{"compound": "SnHF3", "space_group": "P21/c, no. 14", "method": "r2SCAN+rVV10", "volume [Å³ per atom]": 14.1}
{"compound": "La2Ir3GaAl4", "space_group": "P-4m2", "method": "r²SCAN", "interband ε2 (0.5 eV)": 82, "interband ε2 (0.75 eV)": 44, "interband ε2 (1 eV)": 28, "interband ε2 (1.25 eV)": 25, "interband ε2 (1.5 eV)": 26, "interband ε2 (2 eV)": 16}
{"compound": "La2CuN", "space_group": "Cmcm", "method": "r²SCAN", "reflectance (450 nm) [%]": 38, "reflectance (550 nm) [%]": 39, "reflectance (633 nm) [%]": 41, "reflectance (650 nm) [%]": 41}
{"compound": "diphosphorus pentasulfide", "space_group": "C2/c, no. 15", "method": "r2SCAN+rVV10", "distance to the next valence band [eV]": 0.00}
{"compound": "La6CrO12", "space_group": "R-3, no. 148", "method": "r²SCAN", "formation energy [eV per atom]": -3.24}
{"compound": "Mn2CrSi", "space_group": "Fm-3m", "method": "r²SCAN", "log moment slope with log volume": 1.09, "hydrostatic bulk modulus [GPa]": 74.7}
{"compound": "Ca2MgO3", "space_group": "P-3m1", "method": "r²SCAN", "distance to the next valence band [eV]": 0.04}
{"compound": "Hf4VRu5", "space_group": "P4/mmm, no. 123", "method": "r²SCAN", "plasma frequency [eV]": 2.91, "rms Fermi velocity [×10⁵ m/s]": 4.18, "resistivity times mean free path [×10⁻¹⁶ Ω m²]": 28.6, "lowest plasma frequency [eV]": 2.77, "highest plasma frequency [eV]": 2.98, "resistivity times mean free path along best axis [×10⁻¹⁶ Ω m²]": 26.7}
{"compound": "Eu3WO6(BO3)", "space_group": "P63, no. 173", "method": "r²SCAN", "magnetisation [T]": 1.22}
{"compound": "FrTl(SeO4)2", "space_group": "R-3, no. 148", "method": "r²SCAN", "volume [Å³ per atom]": 18.2}
{"compound": "Pd2InSi", "space_group": "Pmmn", "method": "r²SCAN", "mean Bader basin volume (Pd) [Å³]": 19.1, "mean Bader basin volume (In) [Å³]": 19.9, "mean Bader basin volume (Si) [Å³]": 11.8}
{"compound": "GaZrS", "space_group": "P4/nmm, no. 129", "method": "r²SCAN", "absorption of a small sphere in water (400 to 700 nm) [μm²/μm³]": 14, "absorption of a small sphere in water (700 to 1350 nm) [μm²/μm³]": 7.9}
{"compound": "ScFe6P4", "space_group": "P-6m2", "method": "r²SCAN", "volume [Å³ per atom]": 12.0}
{"compound": "Fr3VOF5", "space_group": "I4mm, no. 107", "method": "r2SCAN+U shifted to the HSE06 gap", "refractive index at 589 nm (across c)": 1.59, "refractive index at 589 nm (along c)": 1.70}
{"compound": "murchisite (Cr5S6)", "space_group": "P-31c, no. 163", "method": "r²SCAN", "absorption of a small sphere in water (400 to 700 nm) [μm²/μm³]": 13, "absorption of a small sphere in water (700 to 1350 nm) [μm²/μm³]": 9.9}
{"compound": "RbAg7Br12", "space_group": "Im-3, no. 204", "method": "r2SCAN+rVV10", "nearest neighbours (Ag–Br) [Å]": 2.66, "nearest neighbours (Rb–Br) [Å]": 3.69}
{"compound": "Sr2InSn3", "space_group": "Cm, no. 8", "method": "r²SCAN", "absorption of a small sphere in water (400 to 700 nm) [μm²/μm³]": 13, "absorption of a small sphere in water (700 to 1350 nm) [μm²/μm³]": 5.3}
{"compound": "RbRhTeO6", "space_group": "P312, no. 149", "method": "r²SCAN", "hole mass (in the ab plane) [m_e]": 5.2, "hole mass (along c) [m_e]": 24}
{"compound": "Ca7SCl12", "space_group": "R-3", "method": "r2SCAN+rVV10", "formation energy [eV per atom]": -2.73}
{"compound": "Zr3Bi", "space_group": "P21/m, no. 11", "method": "r²SCAN", "absorption of a small sphere in water (400 to 700 nm) [μm²/μm³]": 13, "absorption of a small sphere in water (700 to 1350 nm) [μm²/μm³]": 5.4}
{"compound": "Li3GeF7", "space_group": "Cm, no. 8", "method": "r2SCAN+SOC", "valence spin splitting [meV]": 0.00, "conduction spin splitting [meV]": 0.00}
{"compound": "C30H32N2", "space_group": "P-1, no. 2", "method": "r2SCAN+rVV10", "shear modulus [GPa]": 4.2, "Young's modulus [GPa]": 11.1, "Poisson ratio": 0.33, "density [g/cm³]": 1.23, "hydrostatic bulk modulus [GPa]": 10.7, "universal anisotropy index": 6.8}
{"compound": "Ca8Fe5W3O24", "space_group": "P-1, no. 2", "method": "r2SCAN+U", "elastic constant (C45) [GPa]": -7.5, "elastic constant (C46) [GPa]": 2.5, "elastic constant (C56) [GPa]": 2.2}
{"compound": "Pd5GaSi", "space_group": "P4/mmm, no. 123", "method": "r²SCAN", "absorption of a small sphere in water (400 to 700 nm) [μm²/μm³]": 16, "absorption of a small sphere in water (700 to 1350 nm) [μm²/μm³]": 4.7}